First-principles data

FeSb2 (iron diantimonide) (Pnnm), (010)-oriented surface, 13.0 Å film by PET-OMat-S (machine-learned potential) → surface energy 0.88 J/m2
Ga4InSb5 (R3m), (11-20)-oriented surface, 8.9 Å film by PBE → surface energy 0.40 J/m2
W2C (ditungsten carbide) (Pbcn), (001)-oriented surface, 7.8 Å film by PET-OMAD-S (machine-learned potential) → surface energy 3.44 J/m2
corundum-type Ti2O3 (R-3c), (0001) surface, 4.7 Å film by LDA (remark: doubtful: it includes the strain energy of another functional's geometry) → surface energy 1.45 J/m2
CsCl-type cesium hydride, (110)-oriented surface, 21.8 Å film by PET-MAD-S 1.6 (machine-learned potential) → surface energy 0.18 J/m2
RuMo2TiN2 (Imm2), (100)-oriented surface, 6.3 Å film by PET-MAD-S 1.6 (machine-learned potential) → surface energy 1.98 J/m2
NiCoSi2 (Pmn21), (010)-oriented surface, 15.5 Å film by r²SCAN (remark: doubtful: it includes the strain energy of another functional's geometry) → surface energy 2.85 J/m2
fluorite-type cobalt disilicide (Fm-3m), (110)-oriented surface, 9.4 Å film by PBEsol → surface energy 1.99 J/m2